DFT results

## aqueous conversion of [CdF3(H2O)2]⁻ (distorted trigonal bipyramidal, singlet) to [CdF3(H2O)4]⁻ (pentagonal bipyramidal, singlet), reaction balanced with liquid water
r²SCAN-D4/SMD//B3LYP-D4 with no outer waters results
remark: not checked against measurements
ΔG° at 25 °C: -0.1 kJ mol⁻¹

## amorphous-phase Ga2O3, O atom (bonded to 3 Ga; 3.85 Å from the defect) at interstitial H (charge +1; as a hydroxyl; nearest metals Ga at 2.4 Å, Ga at 2.5 Å, Ga at 2.6 Å, Ga at 2.6 Å and Ga at 2.7 Å)
r2SCAN results
remark: such values missed their lab check; a learned potential made the glass
oxygen-17 quadrupolar coupling C_Q: 4.61 MHz
ηQ: 0.65

## gas-phase reaction HfCpCl3 + Si(OCH3)(OSiH3)3 → Hf(CH3O)CpCl2 + SiCl(OSiH3)3, second reactant: a molecular model of a methoxy group; surface modeled: silica
r²SCAN-D4//ωB97X-D3(BJ) results
remark: not checked against measurements; another of the model's groups binds in the highest saddle, which may lie too low
activation enthalpy at 298 K relative to the separated reactants on the singlet surface: 42.7 kJ mol⁻¹

## bare θ-TaN(0001), ending in Ta, surface Ta atom (bonded to 6 N; 2.9 Å below the surface's top heavy atom; one of 12 alike)
r²SCAN on r²SCAN+rVV10 geometries results
Bader atomic charge q(Ta) in the electronic ground state: 1.64 e
final-state partial charge on Ta from Bader analysis, including the charge of the core hole: 1.11 e

## RhH(PF3)4(a) + H(a) → Rh(PF3)4(a) + H2(a) step at the silicon-terminated (011) plane of the MnP-type phase of RhSi (indexed with b < a < c)
rev-vdW-DF2 results
r(Rh···H) of the scissile bond in the transition structure: 1.93 Å
d(H–H) at the saddle point for the bond being formed: 0.98 Å
absolute value of the transition-state imaginary frequency, frozen slab: 112 1/cm
transition-state net Bader charge of the adsorbate: -0.35 e
change in forward activation energy on including zero-point energy: -0.05 eV

## gaseous ZnMe(OEt), name: ethoxo(methyl)zinc
B2GP-PLYP-D3(BJ)//ωB97X-D3(BJ) results
remark: not checked against measurements; the ion is at best metastable
EA_ad: -0.17 eV
VDE (anion): 0.70 eV

## single adatom of Cu on the Ru(0001) substrate capped with one pseudomorphic Re layer
transition-state theory on r²SCAN+rVV10 results
remark: not checked against measurements; the added element's arrangement is assumed
k_hop per path along the easiest direction (T = 25 °C): 9.4e+09 s⁻¹
k_hop per path along the easiest direction (T = 100 °C): 2.8e+10 s⁻¹
k_hop per path along the easiest direction (T = 250 °C): 9.4e+10 s⁻¹

## aqueous cleavage of the Al-O bond of [Al(OH)3-OSi(OH)3]⁻ (a cluster model of a silicate of Al) by water, +3 explicit H2O, pure H2O, hydrolysis
r²SCAN-D4/SMD//B3LYP-D4 results
remark: this method missed its lab check; includes the metal's uptake of water; the metal may hold too few waters; forms with a further bridge, which can be much lower, were left out
G_rel of the reactant complex (RC) at 25 °C, with the infinitely separated reactants set to zero: -10.2 kJ mol⁻¹
Gibbs energy of the transition state relative to the separated reactants (Al-O breaks and 2 H transfers, 25 °C): 44.8 kJ/mol
relative Gibbs energy of the post-reaction complex (25 °C, separated reactants as zero): 4.5 kJ mol⁻¹